DFT results

| Compound | Symmetry | Functional | Mean atomic volume [Å^3/atom] |
|---|---|---|---|
| FeBi₂F₈ | C2/m | hybrid DFT (HSE06) | 15 |
| Ag₂TeS₂Se | Cmc2₁ | hybrid DFT (HSE06) | 28 |
| La₃Li₃Bi₂Sb₂ | I4̄ | MACE-MPA-0 (machine-learned potential) | 26 |
| Ti6TaIn5 | Cmmm | DFT (r2SCAN) | 19 |
| BaCuO₂ | P3₁21 | DFT-PBEsol | 16 |
| Ge₃C | Imm2 | PET-OMat-S (machine-learned potential) | 18 |
| W₂Mo₃S₆Se₄ | Cm | rVV10 | 20 |
| ZrTi₂Ni₉ | R3̄m | EAM (force field) | 12 |